Calculated properties

| Formula | Space group | Case | Theory | Surface energy σ [J m-2] |
|---|---|---|---|---|
| In2S | R-3m | (0001) surface | r²SCAN+rVV10 | 0.4 |
| rhombohedral Be17Zr2(01-11) surface | R-3m, rhombohedral | - | r²SCAN+rVV10 | 2.9 |
| cubic Pd3HoS4(211) surface | Pm-3n, cubic | - | DFT-r2SCAN | 0.8 |
| orthorhombic Ga2Zn3Ca3(041) surface | Cmcm, orthorhombic | - | DFT-r2SCAN | 0.8 |